When an isolated Ru adatom at the B step of Ru(0001) (triangular microfacet) whose edge row has In in every third site is calculated with PBEsol (remark: the same calculation in r2SCAN+rVV10 missed its lab check on metal adatoms; functionals disagree on its spin; the added element's arrangement is assumed; one such structure, met by chance), the adsorption energy relative to the gas-phase atom after incorporation into or restructuring of the surface is -7.371 eV. We ran r²SCAN+rVV10 on wurtzite GaN with 41.7% Er on the cation sublattice (cell and ions relaxed to zero stress, single Ga28Er20N48 SQS cell) and found that its volume per cation site is 27.19 Å^3, its c-to-a ratio is 1.545 and its average internal parameter u is 0.3916. We ran CCSD(T)//ωB97X-D3(BJ) on the gas-phase dissociative electron attachment e⁻ + Ir(allyl)2 → Ir(allyl)⁻ + allyl (remark: not checked against measurements) and found that its thermodynamic energy threshold E_thr at 0 K is 2.75 eV. We ran r²SCAN with half a core hole on an O atom (neighbours Ga at 1.80 Å (which has 4 O), Zn at 1.99 Å (4 O), Zn at 2.04 Å (5 O)) in InGaZnO4 in the amorphous state (quenched structure 1 without defects, reorganized into a lower-energy form, spectrum broadened by 1 eV, energy scale aligned using the measured ZnO peak) (remark: such values missed their lab check; a learned potential made the glass) and found that its O K-edge absorption onset at a cross section of 0.25 Mb is 531.70 eV, its O K-edge XAS centroid (528–548 eV) is 538.89 eV, its position of the 1st of 3 absorption peaks at the O K edge is 534.0 eV, its hν at the 2nd of 3 O K-edge absorption maxima is 536.6 eV and its energy of the 3rd of 3 absorption maxima at the oxygen K edge is 538.5 eV. We ran HSE06 on Fe_Sn in rutile SnO2 (charge -1, spin 5/2, about D2h symmetry) and found that its total net spin on iron atoms is 4.34 electrons, its total net spin on oxygen atoms is 0.63 electrons and its total net spin on tin atoms is 0.03 electrons. We ran r²SCAN on r²SCAN+rVV10 geometries on a surface O atom (bonded to Si; accepting an H bond from N, accepting an H bond from O; 0.4 Å below the adsorbate-free surface's top heavy atom) beside reacted SiMe3(NEt2) (turned into C7H20NSi (with H from the slab, with no bond to the surface)) on a-SiO2 (4.1 OH/nm²) (adsorbed at an areal density of 0.69/nm²) (remark: one small patch, and a learned potential made the glass; the surface is metastable, as it has a lower form; other products may be lower) and found that its Bader charge on O in the ground state is -1.52 e and its Bader charge of O with the core hole (hole charge included) is -0.85 e. We ran ωB97M-V/SMD//B3LYP-D4 on the first intermediate in the aqueous cleavage of the Hf-O bond of Hf(OH)3-OZr(OH)3 (a cluster model of doped or mixed HfO2) by F⁻ (3 further explicit waters, etchant at 1 mol/L, a path on which the metal first binds the new group; at this point: with the bond whole and a new group other than water on the metal) and found that its WBI(Hf–O_leaving) is 0.73, its intrinsic atomic orbital (IAO) charge on the Hf center is 1.70 e, its intrinsic atomic orbital (IAO) charge of the departing oxygen is -0.86 e and its WBI of the newly formed Hf–F bond is 0.58. When the surface reaction CH2CHCHCCCH2_ads → CH2CCCHCHCH_ads + H_ads on IrAl(110), Al/Ir termination is calculated with rev-vdW-DF2, the TS C···H distance (bond cleavage) is 1.48 Å, the ν‡ (magnitude of the imaginary frequency, fixed slab) is 672 cm⁻¹, the net adsorbate charge at the transition state from Bader analysis is -1.05 e and the ZPVE correction to the forward barrier height is -0.15 eV. When an H atom (neighbours Zn at 1.70 Å (which has 3 O), Zn at 1.71 Å (3 O); nearest O at 2.73 and 2.79 Å) at an O vacancy holding one H (charge 0; as H on metal; the missing O was bonded to 4 Zn; nearest metals Zn at 2.0 Å, Zn at 2.0 Å, Zn at 2.0 Å, Zn at 2.2 Å and Zn at 3.2 Å) in amorphous oxide with a metal composition of In:Ga:Zn = 1:3:6 is calculated with r2SCAN (remark: a learned potential made the glass; it may ionize in a larger cell; this form is never the stable one in HSE06), the s-orbital spin population in the atom's PAW sphere is 0.028 electrons. When the (C_Si–V_Si) defect complex in Si (charge -1, spin 1/2, about Cs symmetry, nucleus: Si with 4 Si at 2.34 to 2.38 Å, 5.91 Å from the atom with the most spin, mean of 2 alike) is calculated with PBEsol on HSE06 geometries (remark: the isotropic part lacks core polarization), the A_iso(²⁹Si) is -14.2 MHz and the anisotropic HF interaction constant b for ²⁹Si (defined by A∥ = a + 2b) is -3.46 MHz. We ran DD-r²SCAN on Ru on Zr's site in monoclinic ZrO2 (P21/c) (net spin 1 μB at charge -1 and 0 μB at charge -2) (remark: such values missed their lab check) and found that its reorganization energy in charge state -1, from the optimized geometry of charge state -2 is 0.95 eV, its Huang–Rhys factor for lattice relaxation after the charge-state change -2 → -1, evaluated in charge state -1 is 19, its effective phonon frequency ħΩ for charge state -1 in the -1/-2 configuration coordinate diagram is 43 meV, its reorganization energy in charge state -2, from the optimized geometry of charge state -1 is 0.87 eV, its Huang–Rhys factor for lattice relaxation after the charge-state change -1 → -2, evaluated in charge state -2 is 19 and its effective phonon frequency ħΩ for charge state -2 in the -1/-2 configuration coordinate diagram is 39 meV. When the reaction H2* + Cl* → HCl* + H* on Al-terminated θ-CuAl2(001) precovered with 9.6 Cl per nm² (1.46 nm² cell) is calculated with optB88-vdW//rev-vdW-DF2 (remark: the same calculation in rev-vdW-DF2 missed its lab check on clean surfaces' barriers; the surface itself rearranges; the layer has a lower arrangement that the search missed; the barrier may be too high, as the path starts above the reactants' lowest state; may include a further rebuilding of the surface), the ETS − E(separately adsorbed products) is 0.92 eV. We ran HISS + one-dimensional multiphonon theory with HSE06 coupling on the (Ge_Si–V_N) defect complex in beta-Si3N4 (P6_3/m) (at the N site with 3 Si neighbors (average distance 1.74 Å), spin moment 1 μB in the -2 charge state and 0 μB in the -3 charge state, with the -3 charge state in a metastable structure) (remark: other routes probably dominate; the repulsion is overstated; such values missed their lab check badly, and real capture can be far faster) and found that its direct non-radiative multiphonon capture cross-section for electrons at 300 K, defect initially in charge state -2 is 6.7e-23 cm². When one Sb atom on a free-standing trigonal-prismatic (1H) TaS2 monolayer missing one S atom from its upper face (at the saddle point for penetration through the sheet) is calculated with rev-vdW-DF2, the Hirshfeld moment on Sb is 0.00 μB and the total magnetization is 0 μB. We ran HSE06 on Sn_In + H near the a-Al2O3/bixbyite-In2O3(001) interface (in bixbyite In2O3, 0.9 Å from interface 1) (remark: one site in one model; one charge is only metastable; the passivant doesn't stay bonded at the defect; its depth differs with its charge; this method missed its lab check) and found that its +2/+1 transition level above the VBM of bixbyite In2O3 is 5.53 eV. When intact adsorbed SiH3(NiPr2) on F-terminated amorphous Al2O3 (7.2 F nm⁻²) (adsorbed at an areal density of 0.90/nm²) is calculated with r²SCAN on r²SCAN+rVV10 geometries (remark: one small patch, and a learned potential made the glass; the surface is metastable, as it has a lower form; a bond of the surface opens), the E_vac(with adsorbate) − E_vac(without adsorbate) is -1.51 eV.